Simulation summary

1. orthorhombic Ta5Fe (Cmmm, #65): SCAN density of states within about 0.2 eV of the Fermi level 0.718 states/eV per atom
2. orthorhombic FeRhNi4 (Amm2, #38): DFT-r2SCAN lowest optical phonon at the zone centre (negative if imaginary) 141.2 cm⁻¹
3. tetragonal Ti3Cu2 (I4/mmm, #139), at the lattice parameters of Zr3Cu2: PET-OMat-S (machine-learned potential) lowest optical phonon at the zone centre (negative if imaginary) 99.98 cm⁻¹
4. monoclinic PdAg (C2/m, #12): PBEsol+DMFT largest lasting moment of a d shell in the paramagnet 0.013 μB, largest instantaneous moment of a d shell 0.587 μB, mass enhancement of the quasiparticles 1.036